Computed values

transition-state theory on rev-vdW-DF2//r²SCAN+rVV10 predicts that the reaction WCl5 → WCl4* + Cl* at a full inhibitor layer of (dimethylamino)trimethylsilane (bound by SiMe3(NMe2) → SiC5H14N* + ½ H2; 2.0 per nm²), less one molecule per cell, on bare W(110) (1.48 nm² cell, gas at 10 Pa) (remark: not checked against measurements; from a constrained structure, not a true saddle; other bonds change too; with estimated vibrations) has a log10 kr (reverse reaction, kr in s⁻¹) at 400 °C of 7.6.